Formula, Case, Functional, Remark, ΔE vs. wurtzite (B4) [meV per formula unit]
planar-constrained hexagonal h-AlN with 8.33% of the cations replaced by Be and 8.33% by Zr, "relaxed lattice parameters and positions (zero stress), one Al₄₀Be₄Zr₄N₄₈ SQS, no configurational averaging", r2SCAN+rVV10, not checked against measurements, 179.2
planar-constrained hexagonal h-Al₀.₇₅Sc₀.₂₅N with 4.17% of the cations replaced by Mg and 4.17% by Zr, "relaxed lattice parameters and positions (zero stress), one Al₃₂Sc₁₂Zr₂Mg₂N₄₈ SQS, no configurational averaging", LDA, not checked against measurements, 40.1
"sphalerite-type AlN with Li and Ti occupying 2.08% and 4.17% of the cation sublattice, respectively", "relaxed lattice parameters and positions (zero stress), one Al₄₅Ti₂LiN₄₈ SQS, no configurational averaging", r2SCAN, not checked against measurements, 59.3
planar-constrained hexagonal h-AlN with 8.33% of the cations replaced by In and 8.33% by Gd, "relaxed lattice parameters and positions (zero stress), one Al₄₀In₄Gd₄N₄₈ SQS, no configurational averaging", LDA, not checked against measurements, 240.6
sphalerite-type AlN with Fe occupying 8.33% of the cation sublattice, "relaxed lattice parameters and positions (zero stress), one Al₄₄Fe₄N₄₈ SQS, no configurational averaging", LDA, not checked against measurements, 34.3